Computed values

Within PBE, monoclinic MoW2SiGe5 (C2) is found to have an energy relative to the composition-weighted average of W2MoSi6 and W2MoGe6 in their C222 forms of 21.34 meV per atom.

W2MoSi5Ge (C2) was studied in LAK (remark: doubtful: it includes the strain energy of another functional's geometry), where its energy relative to the composition-weighted average of W2MoSi6 and W2MoGe6 in their C222 forms equals 14.76 meV per atom.

W2MoSi3Ge3 (C2) was studied in PBE, where its energy relative to the composition-weighted average of W2MoSi6 and W2MoGe6 in their C222 forms equals 40.61 meV per atom.